Calculated properties

Nb2Mo2O9N in Imma, far pair | r²SCAN | shortest N···N pair distance d$_{min}$ 5.335 Å
Sc$_{5}$CNCl$_{7}$ in P$\bar{1}$, no. 2, large pair separation | r²SCAN | shortest N···N pair distance d$_{min}$ 4.808 Å
WV$_{2}$O$_{5}$N in Cmm2, no. 35, pair in the close arrangement | r²SCAN | shortest N···N pair distance d$_{min}$ 2.580 Å